Calculated properties

Crystal & Space group & System & Functional & Remark & Result \\
\hline
alpha-quartz SiO2 & P3221 & P on O's site & r²SCAN & this charge state isn't settled & Q$_{Bader}$(P), q = +4 1.57 e \\
beta-molybdenum disilicide & - & P interstitial (P$_{\mathrm{i}}$) & r²SCAN & may be far off, from a poor partition & Q$_{Bader}$(P), q = +3 -2.36 e; Q$_{Bader}$(P), q = +1 -1.47 e \\